## SnTiN2Cl2 [Pmm2]
LDA results
remark: doubtful
conduction-band effective mass: 0.75 m0

## Mg3Zn3S5Se [P3m1], -2.25% uniaxial strain along [11-20], other dimensions held
PBE results
conduction-band effective mass: 0.20 m0

## HfSiC2 [R3m], lattice fixed to that of TiSiC2
LDA results
remark: doubtful
conduction-band effective mass: 0.47 m0

## Pb2SnTiO6 [Pmm2]
LAK results
conduction-band effective mass: 0.80 m0

## Sb4Si3O12 [I-43d]
PBE results
conduction-band effective mass: 1.42 m0

## NaAuRe2O8 [I-4], P = 3 GPa
r2SCAN results
conduction-band effective mass: 0.86 m0

## GeSi5C6 [P3m1]
GFN1-xTB (tight binding) results
conduction-band effective mass: 0.66 m0

## SrPbF4 [P4/nmm]
LAK results
conduction-band effective mass: 0.64 m0

## Ag6GeWS8 [Pm]
r²SCAN+rVV10 results
conduction-band effective mass: 0.96 m0

## Sr2ZrSnO6 [P4/m], -1% biaxial strain in the (001) plane
PBEsol results
conduction-band effective mass: 0.46 m0

## ordered InAl0.5Ga0.5O3 [R3], P = 9 GPa
PBEsol results
conduction-band effective mass: 0.25 m0

## SrPbTiSnO6 [Pmmm]
PBEsol results
remark: doubtful
conduction-band effective mass: 0.93 m0

## ScGa2AlSe6 [R3]
PBE results
conduction-band effective mass: 0.09 m0

## WSe2 [P63/mmc], lattice fixed to that of WS2
r²SCAN+rVV10 results
conduction-band effective mass: 0.37 m0

## SiO2 [Ima2]
PBEsol results
conduction-band effective mass: 0.61 m0
experimental value: SiO2 (amorphous): electron mass = 0.5 m_e (film, tunnelling effective mass, thermally grown thin oxide, Fowler-Nordheim tunnelling)

## 10H-ZnS, -1.5% strain applied along the [11-20] axis
LDA results
conduction-band effective mass: 0.15 m0
experimental value: unstrained ZnS (phase not stated): electron mass = 0.28 m_e (300 K)

## ordered Cd0.2Zn0.8S [R3m], +2.4% (10-10) biaxial strain, out-of-plane dimension fixed
PBE results
conduction-band effective mass: 0.16 m0

## Ga3PAsSb [Imm2]
PBEsol results
remark: doubtful: the gap is so narrow that the bands may be inverted
conduction-band effective mass: 0.03 m0

## ordered Cd0.75Zn0.25Te [Cm]
LDA results
conduction-band effective mass: 0.06 m0

## Ta2O5 [Cmmm], -1% biaxial strain parallel to (010)
PBEsol results
remark: doubtful
conduction-band effective mass: 0.38 m0

## CSi2O6 [C2]
PBE results
conduction-band effective mass: 0.53 m0

## Li2PtH4 [I4/mmm]
r2SCAN results
conduction-band effective mass: 0.36 m0

## BaSnO3 [Imma]
PBE results
conduction-band effective mass: 0.13 m0
experimental value: BaSnO3 (cubic perovskite, Pm-3m): electron mass = 0.19 m_e (film, 1.6e+19 carriers per cm³, n-type, at or below this carrier density)

## ordered Ti0.5Zr0.5S2 [P3m1], +1.5% strain applied along the [11-20] axis
PBE+D3(BJ) results
remark: doubtful: the gap is so narrow that the bands may be inverted
conduction-band effective mass: 1.00 m0